r2SCAN run on NiRh2Te4 (space group C2/m) finished: states at the Fermi level per eV per atom of its element (Ni 3d) = 0.52, states at the Fermi level per eV per atom of its element (Rh 4d) = 0.23, states at the Fermi level per eV per atom of its element (Te 5s) = 0.020, states at the Fermi level per eV per atom of its element (Te 5p) = 0.26
r2SCAN run on Sr2Rh3Zn (space group R-3m) finished: states at the Fermi level per eV per atom of its element (Sr 4d) = 0.15, states at the Fermi level per eV per atom of its element (Rh 4d) = 0.84, states at the Fermi level per eV per atom of its element (Zn 3d) = 0.017
r2SCAN run on La14Co3Pt6 (space group P3m1) finished: states at the Fermi level per eV per atom of its element (La 5d) = 1.04, states at the Fermi level per eV per atom of its element (La 4f) = 0.10, states at the Fermi level per eV per atom of its element (Co 3d) = 0.47, states at the Fermi level per eV per atom of its element (Pt 5d) = 0.11
r2SCAN run on Mg2Pt2Ga (space group C2/c) finished: states at the Fermi level per eV per atom of its element (Pt 5d) = 0.15, states at the Fermi level per eV per atom of its element (Ga 4s) = 0.059, states at the Fermi level per eV per atom of its element (Ga 4p) = 0.47
r2SCAN run on Sr3Ag2Sn7 (space group P2/m) finished: states at the Fermi level per eV per atom of its element (Sr 4d) = 0.29, states at the Fermi level per eV per atom of its element (Ag 4d) = 0.057, states at the Fermi level per eV per atom of its element (Sn 5s) = 0.055, states at the Fermi level per eV per atom of its element (Sn 5p) = 0.35
r2SCAN run on Sr5Si6 (space group Cmmm) finished: states at the Fermi level per eV per atom of its element (Sr 4d) = 0.58, states at the Fermi level per eV per atom of its element (Si 3p) = 0.28
r2SCAN run on Zr3ZnAl3Ge2 (space group P-62m) finished: states at the Fermi level per eV per atom of its element (Zr 4d) = 1.30, states at the Fermi level per eV per atom of its element (Zn 3d) = 0.020, states at the Fermi level per eV per atom of its element (Al 3p) = 0.17, states at the Fermi level per eV per atom of its element (Ge 4s) = 0.005, states at the Fermi level per eV per atom of its element (Ge 4p) = 0.080
r2SCAN run on ScGa (space group P4/mmm) finished: states at the Fermi level per eV per atom of its element (Sc 3d) = 0.76, states at the Fermi level per eV per atom of its element (Ga 4s) = 0.031, states at the Fermi level per eV per atom of its element (Ga 4p) = 0.20